First-principles data

optB88-vdW predicts that the (110) surface of VIr8 (I4/mmm) (11.4 Å film) has a work function φ of 5.66 eV.

GGA-PBEsol gives a monoclinic C6Hf2Ta3V(100) slab (No. 12) (film thickness 14.1 Å) a work function φ of 3.67 eV.

HSE06 hybrid DFT gives a hexagonal CNi3(11-20) slab (No. 182) (film thickness 4.5 Å) a work function φ of 4.71 eV.

rev-vdW-DF2 predicts that a tetragonal CuHfSc(100) slab (No. 129) (film thickness 7.8 Å) has a work function φ of 3.69 eV.

HISS predicts that the (001) surface of TaRhP (Pnma) (7.1 Å film) has a work function φ of 4.19 eV.

rMS-RPBEl gives the (001) surface of Sr2Pd2In3 (C2/m) (7.0 Å film) a work function φ of 3.78 eV.

optPBE-vdW gives a (100)-cut slab of BCo2GeY (thickness t ≈ 7 Å (ordered-cell indices)) a work function φ of 3.99 eV.

GGA-PBEsol gives a rhombohedral Co7Pt6(10-11) slab (No. 166) (film thickness 8.1 Å) a work function φ of 5.07 eV.

Experiment gives Te (amorphous) a work function of 4.95 eV. MVS gives the (001) surface of Te (Pm-3m) (9.5 Å film) a work function φ of 4.54 eV.

r2SCAN meta-GGA predicts that an orthorhombic CoCu5Y6(001) slab (No. 71) (film thickness 14.4 Å) has a work function φ of 3.18 eV.

GGA-PBEsol gives the (110) surface of LuFeNO (P4/mmm) (4.6 Å film) a work function φ of 2.97 eV.

GGA-PBEsol predicts that an orthorhombic AlCo2Zr2(100) slab (No. 71) (film thickness 8.0 Å) has a work function φ of 4.35 eV.